Simulation summary

formula & system & method & remark & result \\
\hline
Ge(110) with a single hydrogen atom chemisorbed on each first-layer germanium atom & etch step (*Ge)(*GeH)GeI2 + HI(g) → (*Ge)GeI3 + *GeH2 (HI breaking the Ge-Ge chain bond; once the site has reacted with 1 HI), 1.36 nm² cell & RPBE//r2SCAN+rVV10 & r2SCAN+rVV10 missed its lab check on barriers; a higher saddle may lie on the way; a lower path may exist; other bonds change too; the saddle covers only a later part of the step; the saddle covers only part of the step & reverse barrier height 1.83 eV \\
(0001) surface of β-Si$_{3}$N$_{4}$ covered with 6.0 F/nm² and 6.0 NH/nm² & etch step (*N)2(*NH)SiF + Cl(g) → (*N)2SiClF + *NH• (Cl• breaking the Si-N back bond (to *NH), from the Si side), 1.50 nm² cell & HSE06-D3(BJ)//r2SCAN+rVV10 with a ωB97M-V cluster correction & r2SCAN+rVV10 missed its lab check on barriers; a higher saddle may lie on the way; a lower path may exist; any barrier to the etchant's arrival is left out; other bonds change too; semilocal DFT tends to lower or remove radicals' barriers; the saddle covers only a later part of the step; the saddle covers only part of the step; the saddle may be that of another motion & activation energy of the reverse reaction 0.50 eV \\
α-cristobalite SiO2(101) with 4.9 single silanols per nm² & reaction O-MoCl4* + H2O2 → O-MoCl3(OOH)* + HCl (co-reactant's ligand exchange; following O-H* + MoCl5 → O-MoCl4* + HCl; the grafted Mo is bonded to one O of the surface), 1.63 nm² cell & r2SCAN+rVV10 & this method missed its lab check on barriers; a lower path may exist; other bonds change too; the saddle may be that of another motion & ΔE‡_rev (adsorbed products) 0.29 eV; energetic span δE, max(E$_{j}$ − E$_{i}$) with state j after state i, desorption included 1.11 eV \\
Si(100)-(2×1), with one F on each dimer atom & etch step (*Si)SiF3 + Cl(g) → *Si• + SiClF3(g) (Cl• breaking the last Si-Si back bond; once the site has reacted with 2 F2), 1.18 nm² cell & rev-vdW-DF2//r2SCAN+rVV10 & r2SCAN+rVV10 missed its lab check on barriers; a barrierless path may exist; its electronic state is in doubt; semilocal DFT tends to lower or remove radicals' barriers & barrier for the reverse step, starting from the adsorbed products 2.62 eV; highest overall barrier between any state and a later state, with the desorption step counted 0.37 eV \\